DFT results

an isolated pair of neutral N and Tc atoms, lowest electronic state found, head-on collision, by centre-of-mass energy; scalar-relativistic PBE0 (remark: not checked against measurements); r_min(E = 1000 eV): 0.4209 Å; r_min(E = 3000 eV): 0.2736 Å
a-InGaZnO₄ (6.9 OH/nm²), reaction [C6H6N]* + Hf(NMe2)4 → NMe2* + [C6H6N]Hf(NMe2)3 (Hf(NMe2)4 = tetrakis(dimethylamido)hafnium) at a full inhibitor layer of aniline (bound by aniline + OH* → C6H6N* + H2O; 4.3 per nm²), less one molecule per cell,, 1.16 nm² cell, gas at 10 Pa; transition-state theory on HSE06-D3(BJ)//r2SCAN+rVV10 (remark: not checked against measurements; its electronic state is in doubt; may be too low, as electrons probably enter the slab's coarsely sampled conduction band; one patch of a glass that a learned potential made; the slab has a lower form; with estimated vibrations); log10 k_fwd (k_fwd in s⁻¹, adsorbed reactant) at 250 °C: -20.4